Computed values

Within rev-vdW-DF2, Au2CuSn3 [P63/mmc] (remark: doubtful: it includes the strain energy of another functional's geometry) is found to have an enthalpy of formation of -0.07 eV per atom. Within WC, A15 Ti3Hg is found to have an enthalpy of formation of -0.26 eV per atom. Cs2AgAuI3Cl3 [Amm2] (Amm2 order with 67% unlike pairs) was studied in DFT-r2SCAN (remark: doubtful: it includes the strain energy of another functional's geometry), where its enthalpy of formation equals -1.13 eV per atom. Within WC, TaVC2 [P-6] is found to have an enthalpy of formation of -0.05 eV per atom. In the lab, NiSi (Pnma) shows a formation enthalpy of -89.6 kJ/mol, or -0.464 eV/atom (298 K). B20 nickel monosilicide was studied in DFT (LDA), where its enthalpy of formation equals -0.51 eV per atom. In the lab, SiO2 (P41212) shows a formation enthalpy of -909.5 kJ/mol, or -3.142 eV/atom (α-cristobalite, 298 K). α-cristobalite silicon dioxide [P4_12_12] was studied in DFT-r2SCAN (remark: doubtful: it includes the strain energy of another functional's geometry), where its enthalpy of formation equals -3.05 eV per atom. Within DFT-PBEsol, Al3NAs2 [I-4m2] is found to have an enthalpy of formation of -0.50 eV per atom. Within AM05, Au3Cu3Sn2 [P-6m2] (remark: doubtful: it includes the strain energy of another functional's geometry) is found to have an enthalpy of formation of -0.02 eV per atom.